Simulation summary

Within r2SCAN+rVV10, diindium pentatelluride(I) is found to have a K0 of 19 GPa.
Ca2Ag(PO4)2 in P-1 was studied in DFT-r2SCAN, where its total magnetic moment per atom equals 0.0 μB per atom.
CoGa2VTe6 in C2/m was studied in r2SCAN+rVV10, where its ΔHf equals -0.3 eV/atom.
Within DFT-r2SCAN, Co12Rh3Pt in Imm2 is found to have a rigidity modulus of 86 GPa and a tensile modulus of 229 GPa.